When the (110) surface of Si (P21/m) (9.7 Å film, hydrogen-capped) is calculated with DFT-PBEsol, the surface energy γ relative to the bulk crystal and gas-phase H2 is 0.113 J/m^2.